α-cristobalite SiO2(101) surface with a single-silanol density of 4.9 nm⁻², reaction O-Hf(C5H5)(NMe2)(OH)* + H2O → O-Hf(C5H5)(OH)2* + HNMe2 (co-reactant's ligand exchange; following O-H* + HfCp(NMe2)3 → O-Hf(C5H5)(NMe2)2* + HNMe2 and then O-Hf(C5H5)(NMe2)2* + H2O → O-Hf(C5H5)(NMe2)(OH)* + HNMe2; the grafted Hf is bonded to one O of the surface), cell cross-section 1.63 nm² parallel to the surface by HSE06-D3(BJ)//r2SCAN+rVV10 (remark: not checked against measurements) => adsorption energy before reaction (negative if bound) -0.71 eV, reaction energy (from the separated reactants to the separated products) -0.54 eV, reaction energy (from the separated reactants to the adsorbed products, before desorption) -1.28 eV, desorption energy of the gaseous product 0.74 eV
(2×1)-reconstructed Si0.5Ge0.5(100) with each dimer atom capped by a single H, adsorbed product of the step Si-H* + SiH2Cl2 → Si-SiH2Cl* + HCl, adsorbate coverage of 0.82 per nm² by r2SCAN on r2SCAN+rVV10 geometries (remark: one random arrangement of the alloy; the product may have lower forms) => shift of the vacuum level by the adsorbate (relative to the adsorbate-free surface) 0.21 eV
Cu(cyclo[CCH2CH2CHCHCH2CH2CH]) adsorbed on Al-terminated θ-CuAl2(001) by RPBE//rev-vdW-DF2 (remark: the same calculation in rev-vdW-DF2 missed its lab check; the surface itself rearranges) => formation energy (against Cu(s), CH4(g) and H2(g)) 9.84 eV
ClF3 adsorbed on the β-Si3N4(0001) surface bearing 6.0 F and 6.0 NH groups per nm², adsorbed without dissociation, 0.67/nm² by HSE06-D3//r2SCAN+rVV10 (remark: not checked against measurements) => adsorption energy (negative if bound) -0.32 eV
interstitial oxygen in amorphous indium gallium oxide (In:Ga = 1:1), at a site where it rests at charge 0 as a peroxide ion, with O bonded to Ga at 1.95 Å, and O bonded to Ga at 1.92 Å, Ga at 1.96 Å, Fermi level at the conduction band minimum, against ½O2 by r2SCAN (remark: a learned potential made the glass; not checked against measurements, and a related check on crystals missed; one site in one model) => formation energy (charge 0) 0.78 eV, formation energy (charge -2) -0.95 eV
Br⁺ fragment ion production via e⁻ + SnBr3I → SnBr2I + Br⁺ + 2e⁻ in the gas phase by CCSD(T)//ωB97X-D3(BJ) (remark: not checked against measurements) => thermochemical threshold energy at 0 K 14.61 eV
reaction Cu(CH3N(CH3)CH2C(CH3)O)(dmap)* → Cu(dmap)* + CH3N(CH3)CH2C(CH3)O* on Cu(111), dmap: 1-dimethylamino-2-propoxide by harmonic transition-state theory on rev-vdW-DF2 (remark: this method missed its lab check on barriers; no saddle was found on the path) => log10 of the forward rate constant in s⁻¹ (200 °C) 11.6, log10 of the forward rate constant in s⁻¹ (300 °C) 11.9, log10 of the forward rate constant in s⁻¹ (400 °C) 12.1, log10 of the backward rate constant in s⁻¹ (300 °C, per site at unit coverages) 13.1
Hf(OMe)4 adsorbed on bare W(110), adsorbed without dissociation, 0.88/nm² by rev-vdW-DF2 => shortest bond from adsorbate Hf to surface W 2.76 Å
atomic carbon adsorbed on rhodium (211) by rev-vdW-DF2 => shortest bond from adsorbate C to surface Rh 1.97 Å
gas-phase reaction BMe(OMe)2 → B(OMe)2 + Me by r2SCAN-D4//PBE0-D3(BJ) (remark: not checked against measurements) => bond dissociation enthalpy at 298 K 411.7 kJ/mol
the reaction Ru(cyclo[C(C(CH3)2)CHCHC(CH3)CHCH])* → Ru* + cyclo[C(C(CH3)2)CHCHC(CH3)CHCH]* on Ru(0001) by rev-vdW-DF2 (remark: this method puts whole depositions too far uphill) => reaction energy (each species adsorbed separately) -0.47 eV
the reaction cyclo[CCCH2CHCHCHCHCH]* → cyclo[CCCHCHCHCHCHCH]* + H* on Si-terminated IrSi(011) (axes b < a < c) by harmonic transition-state theory on rev-vdW-DF2 (remark: this method missed its lab check on barriers; the barrier may be far too high, as the path may not begin at the reactant's lowest pose) => log10 of the forward rate constant in s⁻¹ (200 °C) -0.6, log10 of the forward rate constant in s⁻¹ (300 °C) 1.9, log10 of the forward rate constant in s⁻¹ (400 °C) 3.7, log10 of the backward rate constant in s⁻¹ (300 °C, per site at unit coverages) 5.2
bare (100) face of TiN, inhibitor layer of diethyl disulfide (bound by Et2S2 → 2 C2H5S*), cell footprint 1.78 nm² by RPBE//r2SCAN+rVV10 (remark: r2SCAN+rVV10 missed its lab check on layers' densities and losses) => reaction energy per added molecule (from 0 to 0.6 per nm²) -1.18 eV, reaction energy per added molecule (from 0.6 to 1.1 per nm²) -1.04 eV, reaction energy per added molecule (from 1.1 to 1.7 per nm²) -0.88 eV, reaction energy per added molecule (from 1.7 to 2.2 per nm²) -0.29 eV
the reaction Ir(Me-amd)(CO)2* + O* → Ir(Me-amd)(CO)* + CO2* on Ir(111), Me-amd: N,N'-dimethylacetamidinate by rev-vdW-DF2 (remark: this method missed its lab check) => activation barrier from the separately adsorbed reactants 1.47 eV
atomic O adsorbed on 4H-SiC(0001), with one H on each top Si atom, 1.02 adsorbates per nm² by ωB97M-V//r2SCAN+rVV10 (remark: not checked against measurements; at best metastable, as a reacted form is lower in r2SCAN+rVV10; a bond of the surface opens) => adsorption energy (negative if bound) -3.28 eV, adsorption energy (against half a free O2 molecule) -0.60 eV
silicon vacancy on the (110) surface of AuCu3-type Ni3Si with mixed Ni/Si termination, bulk-truncated surface, most stable termination by RPBE (remark: the same calculation in r2SCAN missed its lab check on pure metals' adatoms; a lower path may exist; uses lower magnetic states in which it wasn't relaxed) => migration barrier (along [001]) 1.57 eV, activation energy of diffusion, formation plus migration (along [001], stoichiometric crystal at 300 °C) 2.34 eV
a-InGaZnO (In:Ga:Zn = 4:1:1), O atom (bonded to 4 In; 2.45 Å from the defect) at an O vacancy (charge +2; the missing O was bonded to 3 In and 1 Ga; nearest metals In at 2.2 Å, In at 2.3 Å, In at 2.4 Å, Ga at 2.4 Å and In at 3.1 Å) by LAK on r2SCAN geometries (remark: such values missed their lab check; a learned potential made the glass) => quadrupole coupling C_Q of ¹⁷O 3.61 MHz
a free-standing (101) film of 8 cation layers cut from polar orthorhombic (Pca21) HfO2, polar axis c, with 1 × (F⁻ added on the positive face and H⁺ added on the negative face) per 36 Å² cell by r2SCAN on r2SCAN+rVV10 geometries (remark: not checked against measurements; sensitive to the arrangement of H) => vacuum level at the polarization's positive face minus that at its negative face 0.89 eV
gas-phase protolysis Rh(cod)Cp + HI → Rh(cod)I + CpH, cod: 1,5-cyclooctadiene by ωB97M-V//ωB97X-D3(BJ) (remark: this method missed its lab check on activation energies; the saddle lies below the separated products) => activation enthalpy at 298 K (from separated reactants, singlet path) 53.2 kJ/mol
polar o-Hf0.5Zr0.5O2 with 6.25% of the cations replaced by Ba and 3.12% of the O sites left vacant as compensation, 0 GPa, one Hf15Zr15Ba2O62 quasirandom supercell, spatially uniform +P to −P switching, cross-plane oxygen motion through Pbcm by LDA (remark: not checked against measurements) => switching barrier 124.9 meV per formula unit, energy of the reversed state relative to the start, with the dopants left in place -0.3 meV per formula unit, spontaneous polarization (half the charge switched along c) 60.0 μC/cm²
isolated neutral Tc–Au atom pair, lowest electronic state found, relative to the separated-atom limit by scalar-relativistic LDA (remark: not checked against measurements) => interaction energy (0.9 Å apart) 420.3 eV, interaction energy (1 Å apart) 255.4 eV, interaction energy (1.1 Å apart) 157.7 eV, interaction energy (1.2 Å apart) 98.38 eV, interaction energy (1.3 Å apart) 61.54 eV, interaction energy (1.4 Å apart) 38.46 eV
bcc molybdenum (110) junction with an approximately 10 Å thick melt-quenched W2C film at the interface, ground state among 3 small samples only, first-named layer at the bottom, close-packed rows parallel across the stack by r2SCAN + Landauer transport (remark: this method missed its lab check on sharp joins of pure metals; a learned potential made the glass; the film has reacted with the leads) => specific resistance 2.57 fΩ m², mean electron reflection probability 74.8 %, Landauer conductance per area 0.2914 ×10¹⁵ S/m²
gas-phase dissociative ionization e⁻ + MoOCl(OMe) → MoCl(OMe)⁺ + O + 2 e⁻ by r2SCAN-D4//ωB97X-D3(BJ) (remark: not checked against measurements) => thermochemical threshold energy at 0 K 14.14 eV
a-InGaZnO (In:Ga:Zn = 3:1:1), In atom (bonded to 5 O; 3.37 Å from the defect) at an O vacancy holding one H (charge -1; as H on metal; the missing O was bonded to 2 In and 1 Zn; nearest metals Ga at 1.1 Å, Zn at 1.8 Å, Zn at 2.0 Å, In at 3.3 Å and Zn at 3.4 Å) by LAK on r2SCAN geometries (remark: such values missed their lab check, which had only other elements; a learned potential made the glass; it may ionize in a larger cell; metals trap two of the electrons, and in HSE06 such forms are almost never as stable as charge +1) => quadrupole coupling C_Q of ¹¹⁵In 218 MHz
breaking of the Si-C bond in a cluster model of SiC or SiCO, SiF3-CH2SiH3, by H2O in the aqueous phase, microsolvated by 3 additional waters, in pure water, associative channel by ωB97M-V/C-PCM//B3LYP-D4 (remark: this method missed its lab check) => Gibbs energy of the reactant complex relative to the separated reactants (25 °C) 25.7 kJ/mol, Gibbs energy of the first transition state relative to the separated reactants (Si-O forms, 25 °C) 37.7 kJ/mol, Gibbs energy of the first intermediate relative to the separated reactants (adduct, 25 °C) 28.2 kJ/mol, Gibbs energy of the second transition state relative to the separated reactants (H transfer, 25 °C) 38.0 kJ/mol, Gibbs energy of the second intermediate relative to the separated reactants (adduct, 25 °C) 35.8 kJ/mol, Gibbs energy of the third transition state relative to the separated reactants (Si-C breaks and H transfer, 25 °C) 157.9 kJ/mol
Pca2₁ ZrO2 with 6.25% Si on the cation sites, (001) thin film under -3% biaxial strain, one quasirandom Zr30Si2O64 supercell by LDA (remark: not checked against measurements) => mean static permittivity (at fixed strain) 23.0, static permittivity normal to the film (at fixed strain) 26.4, mean optical permittivity 5.43, static permittivity along the long axis a (at fixed strain) 19.6, static permittivity along b (at fixed strain) 22.9, static permittivity along the polar axis c (at fixed strain) 26.4
Al(CH3)3Cl adsorbed on Mo(110) by rev-vdW-DF2 (remark: this method missed its lab check; a pose with a barely broken bond is lower; some starts fell apart, so it may be short-lived) => formation energy (against Al(s), CH4(g), HCl(g) and H2(g)) -0.80 eV
formation of the loosely bound complex SiCl(NH3)⁻ and a free Cl atom by DEA to SiCl2(NH3) in the gas phase by CCSD(T)//ωB97X-D3(BJ) (remark: not checked against measurements) => thermochemical threshold energy at 0 K 3.79 eV
cleavage of the Y–O bond by H2O2 (O–O bond retained) in water for the Y(OH)2(H2O)-OY(OH)2(H2O) cluster model of Y2O3, 3 additional explicit water molecules, 1 M etchant, pathway in which the metal first binds the incoming group by PBE0-D3(BJ)/SMD//B3LYP-D4 (remark: this method missed its lab check; the change with temperature is unreliable; the metal has fewer neighbors than in many solids, so may react far more easily than its film; the metal may hold too few waters; ωB97M-V's barriers on metals are below measured ones; forms with a further bridge, which can be much lower, were left out) => log10 of the Eyring rate per bond in s⁻¹ (80 °C, 1 mol/L of etchant) 6.2
gas-phase abstraction Ru(EtCp)(dmpd) + CH3 → Ru(cyclo[C(CHCH3)CHCHCHCH])(dmpd) + CH4, dmpd: 2,4-dimethylpentadienyl by ωB97M-V//ωB97X-D3(BJ) (remark: this method missed its lab check on transition metals' reaction enthalpies) => reaction enthalpy at 298 K -59.7 kJ/mol, Gibbs energy of reaction at 100 °C and 1 bar -62.8 kJ/mol, Gibbs energy of reaction at 200 °C and 1 bar -63.3 kJ/mol, Gibbs energy of reaction at 300 °C and 1 bar -63.7 kJ/mol, Gibbs energy of reaction at 400 °C and 1 bar -64.0 kJ/mol
the aqueous equilibrium [Cr(H2O)6]³⁺ + SO4²⁻ ⇌ [Cr(SO4)(H2O)5]⁺ + H2O, ligand, in any protonation state: sulfate by ωB97M-V/SMD//B3LYP-D4 with 12 explicit outer waters (remark: this method missed its lab check; the method's mean absolute error on like measurements is 1.8 log units; a structure keeps a stray imaginary mode) => log10 of the binding constant at 25 °C 6.5, standard Gibbs energy of reaction at 25 °C -37.2 kJ/mol
first intermediate in the aqueous cleavage of the Si-C bond of Si(NH2)3-CH2SiH3 (a cluster model of SiCN) by water, 3 further explicit waters, in pure water, associative path; at this point: adduct by B3LYP-D4/C-PCM => Si-C distance (bond to the leaving group) 1.888 Å, Si-O distance (new bond) 1.755 Å, angle between the new bond and the bond to the leaving group 97 degrees